Simulation summary

- Ag₃V₂Sb₄ (P6₃/mmc): r2SCAN mean Bader basin volume (V) 11.9 Å³, mean Bader basin volume (Ag) 18.8 Å³, mean Bader basin volume (Sb) 27.8 Å³
- Fe4CoGa (P4/mmm): r2SCAN mean Bader basin volume (Fe) 11.6 Å³, mean Bader basin volume (Co) 12.2 Å³, mean Bader basin volume (Ga) 12.8 Å³
- InOs₂Pa₂ (P4/mbm): r2SCAN mean Bader basin volume (Pa) 19.8 Å³, mean Bader basin volume (Os) 22.0 Å³, mean Bader basin volume (In) 21.4 Å³
- SnNi₈La₃ (R3m): r2SCAN mean Bader basin volume (La) 19.0 Å³, mean Bader basin volume (Ni) 14.0 Å³, mean Bader basin volume (Sn) 19.9 Å³
- Al₃Au₂Ba (C2/m): r2SCAN mean Bader basin volume (Ba) 27.0 Å³, mean Bader basin volume (Au) 35.5 Å³, mean Bader basin volume (Al) 12.2 Å³
- NaCl: r2SCAN mean Bader basin volume (Na) 9.1 Å³, mean Bader basin volume (Cl) 35.0 Å³
- PdRh₂Mg₈ (C2/m): r2SCAN mean Bader basin volume (Mg) 7.0 Å³, mean Bader basin volume (Rh) 45.6 Å³, mean Bader basin volume (Pd) 46.0 Å³
- AuTi₄SbN₂ (P-6m2): r2SCAN mean Bader basin volume (Ti) 9.6 Å³, mean Bader basin volume (Au) 24.4 Å³, mean Bader basin volume (Sb) 24.6 Å³, mean Bader basin volume (N) 12.0 Å³
- Cd₂MgSrF₈ (P2/m): r2SCAN mean Bader basin volume (Sr) 17.2 Å³, mean Bader basin volume (Mg) 4.6 Å³, mean Bader basin volume (Cd) 14.7 Å³, mean Bader basin volume (F) 15.8 Å³
- Mn2NiSi (I-4m2): r2SCAN mean Bader basin volume (Mn) 10.8 Å³, mean Bader basin volume (Ni) 12.1 Å³, mean Bader basin volume (Si) 14.4 Å³
- MnMgK₂Cl₆ (R-3m): r2SCAN+U+rVV10 mean Bader basin volume (K) 22.9 Å³, mean Bader basin volume (Mg) 5.3 Å³, mean Bader basin volume (Mn) 10.7 Å³, mean Bader basin volume (Cl) 31.3 Å³
- RbK2GeSe3 (C2/m): r2SCAN+rVV10 mean Bader basin volume (Rb) 28.3 Å³, mean Bader basin volume (K) 23.6 Å³, mean Bader basin volume (Ge) 16.9 Å³, mean Bader basin volume (Se) 43.6 Å³
- FrTcO4 (I41/amd): r2SCAN mean Bader basin volume (Fr) 40.1 Å³, mean Bader basin volume (Tc) 11.8 Å³, mean Bader basin volume (O) 19.6 Å³
- ScMgGa3 (Cmcm): r2SCAN mean Bader basin volume (Sc) 12.3 Å³, mean Bader basin volume (Mg) 6.8 Å³, mean Bader basin volume (Ga) 23.7 Å³
- Zn₆AuFe (P4/mmm): r2SCAN mean Bader basin volume (Fe) 13.1 Å³, mean Bader basin volume (Au) 20.5 Å³, mean Bader basin volume (Zn) 13.1 Å³
- Li₄O₆ (Cc): r2SCAN mean Bader basin volume (Li) 3.0 Å³, mean Bader basin volume (O) 13.4 Å³